DFT results

r²SCAN ΔSCF on r²SCAN+rVV10 geometries gives a surface Ti atom (bonded to 4 O, and to O of the adsorbate; 1.5 Å below the adsorbate-free surface's top heavy atom) beside the adsorbed product of the step OH* + EtOH → OEt* + H2O on hydroxylated anatase TiO2(001) surface (4.7 terminal OH/nm²) (coverage 0.78 × 10¹⁴ cm⁻²) (remark: the real surface's full reconstruction is left out; its calibration, in a metal, may not carry over; the product may have lower forms; less sure for a transition metal in a compound) a core-level Ti 2p3/2 binding energy (from the vacuum level of the adsorbate-free surface, calibrated to one measured line) of 463.18 eV.